DFT results

At the r2SCAN level, ordered Cd₀.₂Hg₀.₄Zn₀.₄Se (space group R3m, No. 160) shows an electron effective mass m* of 0.04 m0. At the r2SCAN level, YMoN3 (space group Cmcm) shows an electron effective mass m* of 0.86 m0.